Calculated properties

trigonal BiGeSbO6 (space group P312, No. 149)
functional: r²SCAN
incompressibility: 159 GPa

orthorhombic CrAu14Sb (space group Amm2, No. 38)
functional: r²SCAN
theoretical electronic band gap Eg with SOC included: 0.00 eV

monoclinic BaSn2O3 (space group C2, No. 5)
functional: r²SCAN
pressure derivative of the band gap: -18.7 meV/GPa
theoretical volumetric deformation potential of the energy gap: 0.74 eV
theoretical volume deformation potential of the minimum direct band gap: 1.35 eV
B: 39.6 GPa

trigonal Ti2Co3Sn (space group P-3m1, No. 164)
functional: r²SCAN
total magnetic moment per atom: 0.50 μB per atom

orthorhombic Ca2LaAg4 (space group Immm, No. 71)
functional: r²SCAN
principal component of the electric field gradient at the calcium site: -0.32 ×10²¹ V/m²
asymmetry parameter of the electric field gradient at Ca: 0.14
magnitude of the Ca quadrupole coupling constant: 0.313 MHz
frequency of the uppermost Ca NQR line: 0.067 MHz
principal component of the electric field gradient at the lanthanum site: 2.44 ×10²¹ V/m²
asymmetry parameter of the electric field gradient at La: 0.90

LaMn3Sc4O12 (space group Im-3)
functional: r2SCAN+U
lanthanum 5d occupation number per atom: 1.1
occupied La 5d band center relative to the valence band maximum: -2.32 eV
lanthanum 4f occupation number per atom: 0.2
occupied La 4f band center relative to the valence band maximum: -1.35 eV
manganese 3d occupation number per atom: 4.9
occupied Mn 3d band center relative to the valence band maximum: -2.98 eV

triclinic CsPb2NiCl8 (space group P-1, No. 2)
functional: HSE
theoretical minimum vertical gap between the valence and conduction bands: 0.29 eV

monoclinic RbAgScCl6 (space group C2, No. 5)
functional: r2SCAN+rVV10
μ0M: 0.044 T